Simulation summary

We ran r2SCAN+rVV10 on orthorhombic AlAsS4 (P222, #16) and found that its closest As–S contact distance is 2.18 Å and its closest Al–S contact distance is 2.26 Å. When orthorhombic Hf6Ir5Mo (Cmmm, #65) is calculated with r²SCAN, the closest Hf–Ir contact distance is 2.82 Å and the closest Hf–Mo contact distance is 2.83 Å.